rVV10 predicts that thiourea (CH4N2S) phase VI has a volume of 10.5 Å3/atom.
PBEsol gives Cr4Al23 (P6_3/mmc) (remark: without LO-TO splitting) a maximum zone-center phonon frequency (no LO-TO splitting) of 432 1/cm.